Calculated properties

When MoNbP3Ti (R3) is calculated with DFT-PBEsol, the density of states within about 0.2 eV of the Fermi level is 0.196 states/eV per atom, the shear modulus (Hill average) is 125.9 GPa, the Young's modulus (Hill average) is 310.7 GPa, the elastic constant C11 is 285.6 GPa, the elastic constant C12 is 102.1 GPa and the elastic constant C13 is 153.5 GPa.

We ran r2SCAN+SOC on LuY4 (I4/m) (at the lattice parameters of LaY4) and found that its density of states within about 0.2 eV of the Fermi level is 1.806 states/eV per atom.